First-principles data

We ran LAK + Landauer transport on interstitial C in a bcc Mo Σ27 (1 4̄ 1)/(1̄1 4̄ 5) asymmetric GB with 35.4° misorientation (site ranked 36 of 67 by stability with a machine-learned interatomic potential (1 = most stable), 0.79 solute atoms/nm²) (remark: the same calculation in r2SCAN missed its lab check on pure metals' clean boundaries) and found that its solute-induced increase in specific grain boundary resistance is 0.047 fΩ m², its AR is 1.04 fΩ m², its average electron reflection coefficient, incident from the (1 4̄ 1) grain is 55.5 %, its average electron reflection coefficient, incident from the (1̄1 4̄ 5) grain is 54.7 % and its specific Landauer conductance (per unit area) is 0.5280 ×10¹⁵ S/m².